Computed values

## IrZn2Ge, (0001) film, about 8 Å thick (on the ordered crystal's own axes), with Cu for the outermost Zn
DFT-r2SCAN results
density of states within about 0.2 eV of the Fermi energy: 0.458 states/eV per atom